First-principles data

According to LDA, ordered AlTe0.25Se0.25S0.5 (P3m1) has a theoretical min. direct gap of 1.097 eV.